- LiNi2Si (space group Fm-3m), (110) surface, 7.7 Å film: PBEsol work function 4.1 eV
- PdRuZr2 (space group P4/mmm), (110) surface plane, 6.8 Å thick film: HSE06 work function 4.0 eV
- Al3Pt (space group Pnma), (010) surface plane, 11.5 Å thick film: HSE12s work function 3.8 eV
- In4Co2Sc5 (space group Pbam), (100) surface plane, 11.2 Å thick film: r2SCAN+rVV10 work function 3.7 eV
- VYGe (space group P4/nmm), (100) surface plane, 3.9 Å thick film: PBEsol work function 3.2 eV
- GaEu (space group C2/m), (001) surface plane, 15.7 Å thick film: HISS work function 2.7 eV
- Zn5Sc4Sr (space group P4/mmm), (110) surface plane, 9.6 Å thick film: r2SCAN+SOC work function 3.5 eV
- Hf5Rh4Cu (space group P4/mmm), (110) surface, 6.9 Å film: r2SCAN work function 4.1 eV
- AlIr2NbCa (space group I-4m2), (100) surface plane, 8.3 Å thick film: LDA work function 4.0 eV
- TaNi2Al3 (space group P4/mmm), (110) surface, 8.1 Å film: HISS+SOC work function 4.7 eV
- ordered In0.5Ga0.5S0.5Te0.5, Sn_Ga in a sheet, 1/9 substitution: PBEsol (remark: doubtful) work function 5.4 eV
- SrAg4 (space group I4/mmm), (100) surface, 8.6 Å film: r2SCAN work function 3.3 eV
- AlYMg, film with its surfaces parallel to the (10-10) planes, ≈9 Å thick, Y → Sc substitution at the outermost Y sites: HSE06 work function 3.9 eV
- RuS (space group P4/nmm), two-dimensional (2D) nanosheet, layer count 4: optB88-vdW work function 5.0 eV
- La2SnSe5, (100) film, about 12 Å thick (on the ordered crystal's own axes), with Te for the outermost Se: PBEsol (remark: doubtful) work function 5.2 eV
- Sc4AsSe4 (space group I4/m), (001) surface, 5.4 Å film: PBEsol work function 3.8 eV
- Al2Zn2Sr (space group I4/mmm), (100) surface plane, 4.2 Å thick film: TM work function 3.4 eV
- NiFe4Mn (space group Amm2), (010) surface plane, 8.5 Å thick film: PBEsol work function 4.1 eV
- GaV2C MAX phase, (10-10) surface plane, 10.0 Å thick film: r2SCAN+SOC work function 4.0 eV
- MoWZrN2 (space group Cc), (010) surface plane, 10.4 Å thick film: TM work function 3.4 eV
- Ni4MnGe (space group C2/m), (100) surface plane, 15.0 Å thick film: PBEsol work function 4.6 eV
- MoTi2Ge2Si4, film with its surfaces parallel to the (001) planes, ~13 Å thick, indexed on the ordered crystal's axes, outermost Si replaced by Ni: r2SCAN work function 4.3 eV
- GaCuPt4 (space group C2/m), (100) surface plane, 11.0 Å thick film: r2SCAN+SOC work function 5.6 eV
- Ga2Zr2La (space group I4/mmm), (100) surface plane, 6.4 Å thick film: r2SCAN work function 3.3 eV